Computed values

Task: estimate the r2SCAN (on a learned potential's structure, mesh ang: 32) result for a Σ5(310) grain boundary in molybdenum with carbon segregated to interstitial site 1.
Answer: average segregation energy per defect -2.44 eV

Task: estimate the PET-MAD (a learned potential) result for the Cu Σ13(510) GB with co-segregated C (interstitial site 3) and S (tight substitutional site).
Answer: average segregation energy per defect -0.734 eV, GB energy 0.207 J m-2 and GB expansion eGB 0.769 Å